Simulation summary

Crystal	Space group	Functional	Wavelength of the reflectance dip [nm]	Reflectivity at the dip wavelength [%]
LiPrGe2	Pnma	r2SCAN	500	44